Within B2GP-PLYP-D3(BJ)//ωB97X-D3(BJ), the dissociative attachment of a free electron to MnO2F (gas phase, products MnOF⁻ and O) (remark: not checked against measurements; a ground state's spin is unsure; spin-contaminated) is found to have a thermodynamic energy threshold E_thr at 0 K of 1.48 eV.
Within PBE0-D3(BJ)//ωB97X-D3(BJ), the gas-phase dissociative ionization e⁻ + GaMeI → GaMe + I⁺ + 2 e⁻ (remark: not checked against measurements) is found to have a thermodynamic energy threshold E_thr at 0 K of 12.23 eV.
the gas-phase dissociative ionization e⁻ + Ta(vinyl)Cl4 → TaCl4 + C2H3⁺ + 2 e⁻ was studied in B2GP-PLYP-D3(BJ)//ωB97X-D3(BJ) (remark: not checked against measurements), where its thermodynamic energy threshold E_thr at 0 K equals 11.45 eV.
Within ωB97M-V//ωB97X-D3(BJ), the gas-phase dissociative ionization e⁻ + Rh(Me-amd)(CO) → Rh(Me-amd)⁺ + CO + 2 e⁻ (Me-amd: N,N'-dimethylacetamidinato) (remark: not checked against measurements) is found to have a thermodynamic energy threshold E_thr at 0 K of 8.44 eV.